Computed values

According to DFT (LDA), rhombohedral PbSeTeZn (R3m, no. 160) has a ΔHf of -0.2 eV per atom.